DFT results

r2SCAN+D4 gives Al2Cl2I3Br (P1) (remark: doubtful: it includes the strain energy of another functional's geometry) an enthalpy of mixing ΔH_mix from the P1 end members AlClBr2 and AlClI2 of 10.14 meV per atom.
PBEsol+D3 gives AlClIBr (P1) (remark: doubtful: it includes the strain energy of another functional's geometry) an enthalpy of mixing ΔH_mix from the P1 end members AlClBr2 and AlClI2 of 5.920 meV per atom.